Computed values

- rubidium potassium copper antimonide RbK4CuSb2 in #166: HSE06 theoretical energy band gap 1.41 eV
- ZrMn2P2 in I4/mmm, (100) surface, 5.7 Å film: PBEsol theoretical energy band gap 0.00 eV
- V10Mn intermetallic in #12: r2SCAN theoretical energy band gap 0.00 eV
- Mg5PdAg4 intermetallic, (101)-oriented film, ~13 Å thick ({510} of the parent cubic lattice): r2SCAN theoretical energy band gap 0.00 eV